We ran rev-vdW-DF2 on the band of the Si-O stretch of O bonded to Hf and Si (mixed with the Hf-O stretch of O bonded to Hf and Si; one mode per cell) at the reacting site before the step Hf-O-H* + ZnEt2 → Hf-O-ZnEt* + C2H6 (earlier: HfCl4 binds at O-H and loses Cl as HCl, then H2O replaces the grafted group's Cl with OH, releasing HCl (three times)) on (101) surface of α-cristobalite SiO2 with 4.9 Q³ silanols/nm² (cell area 1.6 nm²) (remark: not checked against measurements) and found that its infrared intensity (per cell, field normal to the surface) is 380 km/mol.